DFT results

KN₂O₂SF₅ (space group P2₁/m), chlorine replacing oxygen (2-fold site), 1 of 8 replaced by LC-ωPBE (remark: doubtful) => calculated largest gap near EF 7.768 eV
L21 TiCu₂Al, rhenium replacing copper, 1 of 16 replaced by r²SCAN => average DOS within approximately ±0.4 eV of the Fermi level 0.398 states/eV per atom
Sc₃Bi₂Se (space group C2/m) by HSE06 => average DOS within approximately ±0.4 eV of the Fermi level 0.354 states/eV per atom
Fe₄CoPd₂Ni(110) surface (space group P4mm), 5.6-Å-thick slab by EAM (force field) => specific surface energy 1.70 J m-2
Li₆P₂Te₃Se₅ (space group P1) by BLYP => effective mass of electrons 0.80 m0
CaCuBi(001) surface (space group P4/nmm), 13.8-Å-thick slab by SevenNet-l3i5 (machine-learned potential) => specific surface energy 0.19 J m-2
Ca₂Ir₂InSn₃ (space group Cm) by r2SCAN+rVV10 => average DOS within approximately ±0.4 eV of the Fermi level 0.376 states/eV per atom
ZrVTe₄ (space group P2/m) by HSE06+D3(BJ) => magnetic moment per atom 0.26 μ_B/atom
CsGdS₂ (space group R3̄m), rubidium replacing cesium, 1 of 7 replaced by PBEsol => substitution energy 0.04 eV
CaPt₃PdB (space group P6/mmm), gold replacing palladium, 1 of 6 replaced by TM => average DOS within approximately ±0.4 eV of the Fermi level 0.427 states/eV per atom
aluminum antimonide, chromium replacing aluminum, 1 of 16 replaced by PBEsol+DMFT => maximum long-time d-shell magnetic moment in the paramagnetic phase 4.064 μ_B, largest instantaneous d-electron local moment 4.197 μ_B
B3N2As (space group R32) by PET-OMat-S+D3(BJ) (machine-learned potential) => K0 57 GPa
Pt₂S₂SeTe (space group Cm), neutral selenium-on-tellurium antisite (site 2 of 2), 36-atom supercell, elemental reference states by HSE06 (remark: doubtful: it includes the strain energy of another functional's geometry) => energy of formation -0.13 eV
Ti₃CrRu₄(110) surface (space group P4/mmm), 10.7-Å-thick slab by PBEsol (remark: doubtful) => specific surface energy 2.69 J m-2
Ag₅In₃ (space group P3m1), neutral vacancy on the silver sublattice (site 4 of 5), 32-atom supercell, Ag-rich conditions by r2SCAN+rVV10 => energy of formation 0.67 eV
Ag₂SnSe₃, slab model of the (010) surface, ~13 Å thick ({110} of the parent cubic lattice) by r²SCAN => average DOS within approximately ±0.2 eV of the Fermi level 0.049 states/eV per atom